{"compound": "tetragonal TiPtNi2", "space_group": "P4/mmm", "method": "HSE06", "frequency of the lowest Γ-point optical mode (negative values denote imaginary frequencies) [1/cm]": 139.5}
{"compound": "MgSc4C2S", "space_group": "P-6m2", "method": "PBEsol", "frequency of the lowest Γ-point optical mode (negative values denote imaginary frequencies) [1/cm]": 77.03, "phonon contribution to the basal-plane electrical resistivity at 300 K [μΩ-cm]": 25.34, "total EPC strength λ": 0.279, "300 K electron mean free path [nm]": 5.726}
{"compound": "CsK2Br3", "space_group": "Immm", "system": "at 4 GPa", "method": "r2SCAN", "frequency of the lowest Γ-point optical mode (negative values denote imaginary frequencies) [1/cm]": 30.39, "ε∞ (isotropic average)": 2.698, "directionally averaged long-wavelength refractive index": 1.643}
{"compound": "trigonal ordered Sn0.125Si0.875", "space_group": "P3m1", "method": "r2SCAN", "frequency of the lowest Γ-point optical mode (negative values denote imaginary frequencies) [1/cm]": 62.55, "isotropic average of the lattice thermal conductivity tensor at 300 K [W m-1 K-1]": 50.15, "lattice thermal conductivity perpendicular to the c axis at 300 K [W m-1 K-1]": 65.03, "lattice thermal conductivity (κxx + κyy + κzz)/3 at 300 K with one isotope per element [W m-1 K-1]": 55.16}
{"compound": "ReIr5", "space_group": "Cmmm", "method": "HSEsol", "frequency of the lowest Γ-point optical mode (negative values denote imaginary frequencies) [1/cm]": 102.2}
{"compound": "rhombohedral Ca2LaTaO6", "space_group": "R-3", "system": "+0.8% biaxial strain in the (0001) plane", "method": "r2SCAN", "frequency of the lowest Γ-point optical mode (negative values denote imaginary frequencies) [1/cm]": 117.9, "ε∞ (isotropic average)": 4.058, "directionally averaged long-wavelength refractive index": 2.014, "birefringence (ne − no)": -0.014}
{"compound": "hexagonal LaCuSi", "space_group": "P6_3/mmc", "system": "-4.5% uniaxial strain along [11-20], other dimensions held", "method": "PBEsol", "frequency of the lowest Γ-point optical mode (negative values denote imaginary frequencies) [1/cm]": 75.27}
{"compound": "monoclinic La2CoRh2Ni", "space_group": "C2/m", "system": "+1.6% uniaxial strain along [010]", "method": "MACE-MPA-0 (machine-learned potential)", "frequency of the lowest Γ-point optical mode (negative values denote imaginary frequencies) [1/cm]": 71.30}
{"compound": "tetragonal Rb2ZnGeS4", "space_group": "I-42m", "system": "on the lattice of Rb2ZnGeSe4", "method": "LDA", "frequency of the lowest Γ-point optical mode (negative values denote imaginary frequencies) [1/cm]": 36.68}
{"compound": "α-selenium dioxide", "system": "+0.75% shear strain between [110] and [001]", "method": "SevenNet-0+D3(BJ) (machine-learned potential)", "frequency of the lowest Γ-point optical mode (negative values denote imaginary frequencies) [1/cm]": 30.00}
{"compound": "monoclinic K2CdSnS4", "space_group": "C2", "system": "+1.6% uniaxial strain along [010], other dimensions held", "method": "r2SCAN", "frequency of the lowest Γ-point optical mode (negative values denote imaginary frequencies) [1/cm]": 60.80, "ε∞ (isotropic average)": 4.161, "directionally averaged long-wavelength refractive index": 2.040}
{"compound": "tetragonal V2In", "space_group": "I4/mmm", "method": "PBEsol", "frequency of the lowest Γ-point optical mode (negative values denote imaginary frequencies) [1/cm]": 163.7}
{"compound": "tetragonal LiIr2Ge2", "space_group": "I4/mmm", "method": "PBEsol", "frequency of the lowest Γ-point optical mode (negative values denote imaginary frequencies) [1/cm]": 95.20}
{"compound": "Pb2GeTe2F2", "space_group": "P-4m2", "method": "r2SCAN", "frequency of the lowest Γ-point optical mode (negative values denote imaginary frequencies) [1/cm]": -27.17}
{"compound": "Sc3PdC", "space_group": "I4/mcm", "method": "PBEsol", "frequency of the lowest Γ-point optical mode (negative values denote imaginary frequencies) [1/cm]": -34.25}
{"compound": "orthorhombic Hf5Al", "space_group": "Cmmm", "method": "HSE06", "frequency of the lowest Γ-point optical mode (negative values denote imaginary frequencies) [1/cm]": 93.11}
{"compound": "Ti3MgC", "space_group": "Pm-3m", "system": "on the lattice of Ti3AlC", "method": "LDA", "frequency of the lowest Γ-point optical mode (negative values denote imaginary frequencies) [1/cm]": 223.1}
{"compound": "Li2TlAsTe4", "space_group": "I-42m", "method": "LDA", "remark": "doubtful: it relaxed to a cell whose proportions differ from the given one's by over 8%", "frequency of the lowest Γ-point optical mode (negative values denote imaginary frequencies) [1/cm]": 12.46}
{"compound": "HfPt3Zr4N2", "space_group": "Fmmm", "method": "r2SCAN", "frequency of the lowest Γ-point optical mode (negative values denote imaginary frequencies) [1/cm]": -295.9}
{"compound": "Cu3TaSe3Te", "space_group": "R3m", "method": "PBEsol", "frequency of the lowest Γ-point optical mode (negative values denote imaginary frequencies) [1/cm]": 69.62, "ε∞ (isotropic average)": 8.150, "isotropic average of the lattice thermal conductivity tensor at 300 K [W m-1 K-1]": 4.853, "lattice thermal conductivity perpendicular to the c axis at 300 K [W m-1 K-1]": 4.793, "phonon thermal conductivity along the c-axis at 300 K [W m-1 K-1]": 4.972, "lattice thermal conductivity (κxx + κyy + κzz)/3 at 300 K with one isotope per element [W m-1 K-1]": 4.909}
{"compound": "orthorhombic PbSi4C", "space_group": "Imm2", "system": "-3.6% uniaxial strain along [010]", "method": "PBEsol", "frequency of the lowest Γ-point optical mode (negative values denote imaginary frequencies) [1/cm]": 58.22}
{"compound": "Sr2ZnO3", "space_group": "Immm", "method": "SevenNet-0 (machine-learned potential)", "frequency of the lowest Γ-point optical mode (negative values denote imaginary frequencies) [1/cm]": -201.4}
{"compound": "AgHSe", "space_group": "Aem2", "method": "optB88-vdW", "frequency of the lowest Γ-point optical mode (negative values denote imaginary frequencies) [1/cm]": 48.12}
{"compound": "orthorhombic La2Sc3P4As", "space_group": "Imm2", "system": "+2.4% biaxial strain in the (010) plane", "method": "CHGNet 0.3.0 (machine-learned potential)", "frequency of the lowest Γ-point optical mode (negative values denote imaginary frequencies) [1/cm]": 45.65}